Mn adatom on a free-standing 1H-WSe2 monolayer containing a single top-layer Se vacancy (at the transition state for crossing the sheet) was studied in r2SCAN+rVV10, where its height relative to the layer mid-plane (negative below) equals -0.28 Å, its Bader partial charge of manganese equals 0.42 e, its Hirshfeld spin population of Mn, N↑ − N↓ equals 1.50 μB, its spin moment of the whole cell (N↑ − N↓) equals 1 μB, its nearest-neighbor Mn–W distance equals 2.30 Å and its nearest-neighbor Mn–Se distance equals 2.38 Å.
individual Li atom on a free-standing 1H-WS2 membrane with a defect cut from its upper face by removing one W and three S atoms bonded to it (at the transition state for crossing the sheet) was studied in r2SCAN+rVV10, where its height relative to the layer mid-plane (negative below) equals -0.70 Å, its Bader partial charge of lithium equals 0.86 e, its Hirshfeld spin population of Li, N↑ − N↓ equals 0.03 μB, its spin moment of the whole cell (N↑ − N↓) equals 1 μB, its nearest-neighbor Li–S distance equals 2.21 Å and its nearest-neighbor Li–W distance equals 2.95 Å.